DFT results

* NH3* + F* → NH2* + HF* on Al/Cu-terminated θ-CuAl2(101): harmonic transition-state theory on rev-vdW-DF2 (remark: this method missed its lab check on barriers) log10 k_b (s⁻¹ per site, unit coverages) at 300 °C 11.0
* reaction TaH2(NH2)Cp2* → TaH2Cp2* + NH2* on N-terminated ε-TaN(10-11): harmonic transition-state theory on optB88-vdW//rev-vdW-DF2 (remark: the same calculation in rev-vdW-DF2 missed its lab check on barriers; an adsorbate's ring lies on the surface, and has nearly left its metal; the barrier may be too low, as DFT didn't follow the whole path) log10 k_b (s⁻¹ per site, unit coverages) at 300 °C -5.2
* reaction AlH(CH3)2* → AlH(CH3)* + CH3* on Al-terminated RuAl(100) precovered with 11.2 CO per nm², surface cell area 1.07 nm²: harmonic transition-state theory on optB88-vdW//rev-vdW-DF2 (remark: the same calculation in rev-vdW-DF2 missed its lab check on clean surfaces' barriers; the layer rearranges into a higher form than its reference, and a lower one may exist; an adsorbed state may be short-lived; the barrier may be too low, as DFT didn't follow the whole path) log10 k_b (s⁻¹ per site, unit coverages) at 300 °C 4.3
* the reaction Si3H8* + I* → SiH3SiH2SiH2* + HI* on Si-terminated hexagonal MoSi2(10-11): harmonic transition-state theory on optB88-vdW//rev-vdW-DF2 (remark: the same calculation in rev-vdW-DF2 missed its lab check on barriers; a bond is so stretched that an adsorbate may be little more than its pieces; the surface itself rearranges; the barrier may be too low, as DFT didn't follow the whole path) log10 k_b (s⁻¹ per site, unit coverages) at 300 °C 6.6
* reaction Ir(Cp)* → Ir(cyclo[CCHCHCHCH])* + H* on Ir(211): harmonic transition-state theory on optB88-vdW//rev-vdW-DF2 (remark: the same calculation in rev-vdW-DF2 missed its lab check on barriers; an adsorbate's ring lies on the surface, and has nearly left its metal) log10 k_b (s⁻¹ per site, unit coverages) at 300 °C 5.9
* the reaction RuCl2(CO)3* + AlH2* → RuCl(CO)3* + AlH2Cl* on Ru(0001): harmonic transition-state theory on optB88-vdW//rev-vdW-DF2 (remark: the same calculation in rev-vdW-DF2 missed its lab check on barriers; a ligand is bound by another atom than usual; the barrier may be too low, as DFT didn't follow the whole path) log10 k_b (s⁻¹ per site, unit coverages) at 300 °C 2.0
* reaction RhCp(CO)2* → Rh(cyclo[CCHCHCHCH])(CO)2* + H* on Rh(111) precovered with 5.7 CO per nm², surface cell area 1.57 nm²: harmonic transition-state theory on r²SCAN+rVV10//rev-vdW-DF2 (remark: the same calculation in rev-vdW-DF2 missed its lab check on clean surfaces' barriers; a ligand is bound by another atom than usual; an adsorbate's ring lies on the surface, and has nearly left its metal; the barrier may be too high, as the path starts above the reactants' lowest state; the slab's lower magnetic state isn't used) log10 k_b (s⁻¹ per site, unit coverages) at 300 °C 1.1
* CoCl2* → CoCl* + Cl* on Si-terminated CoSi2(111) with 16.1 Si/nm² preadsorbed, surface cell area 1.12 nm²: harmonic transition-state theory on r²SCAN+rVV10//rev-vdW-DF2 (remark: the same calculation in rev-vdW-DF2 missed its lab check on clean surfaces' barriers) log10 k_b (s⁻¹ per site, unit coverages) at 300 °C 3.0, log10 of the reactive sticking probability at 300 °C 0.0
* the reaction TaCl* → Ta* + Cl* on Si-terminated TaSi2(10-12) precovered with 5.2 Cl per nm², 1.53 nm² cell: harmonic transition-state theory on r²SCAN+rVV10//rev-vdW-DF2 (remark: the same calculation in rev-vdW-DF2 missed its lab check on clean surfaces' barriers; the surface itself rearranges; the barrier may be too high, as the path starts above the reactants' lowest state; the saddle has no imaginary mode on a rigid slab; the layer rearranges into a higher form than its reference, and a lower one may exist; the barrier may be too low, as DFT didn't follow the whole path) log10 k_b (s⁻¹ per site, unit coverages) at 300 °C -4.9
* SiI2N(CH3)2(ads) → SiIN(CH3)2(ads) + I(ads) on C54-TiSi2(131) (Si/Ti termination, a < b < c): harmonic transition-state theory on rev-vdW-DF2 (remark: this method missed its lab check on barriers; a bond is so stretched that an adsorbate may be little more than its pieces; no saddle was found on the path) log10 k_b (s⁻¹ per site, unit coverages) at 300 °C 1.6
* SiH3I* → SiH3* + I* on the Ni/Si-terminated NiSi(010) surface (lattice parameters b < a < c): harmonic transition-state theory on RPBE//rev-vdW-DF2 (remark: a pose with a barely broken bond is lower; it probably has a faster way to split) log10 k_b (s⁻¹ per site, unit coverages) at 300 °C 6.5
* BH3(a) → BH2(a) + H(a) on the Mo(321) surface with a preadsorbed chlorine density of 7.2 atoms/nm², surface cell area 1.11 nm²: harmonic transition-state theory on optB88-vdW//rev-vdW-DF2 (remark: the same calculation in rev-vdW-DF2 missed its lab check on clean surfaces' barriers; the layer rearranges into a higher form than its reference, and a lower one may exist) log10 k_b (s⁻¹ per site, unit coverages) at 300 °C 8.9
* reaction Al(CH3)3* → Al(CH3)2* + CH3* on Al/Ni-terminated NiAl(110) precovered with 3.0 (EtCp) per nm², surface cell area 1.64 nm²: harmonic transition-state theory on RPBE//rev-vdW-DF2 (remark: the saddle has no imaginary mode on a rigid slab; the layer rearranges into a higher form than its reference, and a lower one may exist) log10 k_b (s⁻¹ per site, unit coverages) at 300 °C 8.3
* reaction Hf(NH3)Cp2Cl2* → Hf(NH2)Cp2Cl2* + H* on Hf/N-terminated HfN(100): harmonic transition-state theory on rev-vdW-DF2 (remark: this method missed its lab check on barriers; an adsorbate's ring lies on the surface, and has nearly left its metal; the barrier may be far too high, as the path may not begin at the reactant's lowest pose; only an estimate, as no saddle converged) log10 k_b (s⁻¹ per site, unit coverages) at 300 °C -10.7
* the reaction MoO(OH)Cl2* + H* → MoOCl2* + H2O* on Si-terminated Mo5Si3(110): harmonic transition-state theory on optB88-vdW//rev-vdW-DF2 (remark: the same calculation in rev-vdW-DF2 missed its lab check on barriers; close to its periodic image, so may depend on the cell's size; the barrier may be far too high, as the path may not begin at the reactant's lowest pose; only an estimate, as no saddle converged) log10 k_b (s⁻¹ per site, unit coverages) at 300 °C 5.1
* the reaction AlH2(EtCp)* → AlH2* + (EtCp)* on Al-terminated Ni2Al3(10-11): harmonic transition-state theory on rev-vdW-DF2 (remark: this method missed its lab check on barriers) log10 k_b (s⁻¹ per site, unit coverages) at 300 °C 4.9, log10 of the reactive sticking probability at 300 °C 0.0
* reaction Pt(MeCp)(CH3)3* + O* → Pt(cyclo[C(CH2)CHCHCHCH])(CH3)3* + OH* on Pt(111): harmonic transition-state theory on optB88-vdW//rev-vdW-DF2 (remark: the same calculation in rev-vdW-DF2 missed its lab check on barriers; an adsorbate's ring lies on the surface, and has nearly left its metal) log10 k_b (s⁻¹ per site, unit coverages) at 300 °C -2.0
* the reaction SiCl3N(C(CH3)(NCH3))(CH3)* → Me-amd* + SiCl3* on Sc/Si-terminated ScSi(010) (axes c < a < b), Me-amd: N,N'-dimethylacetamidinate: harmonic transition-state theory on rev-vdW-DF2 (remark: this method missed its lab check on barriers; only an estimate, as no saddle converged; a reactant or product has no intact minimum) log10 k_b (s⁻¹ per site, unit coverages) at 300 °C -9.2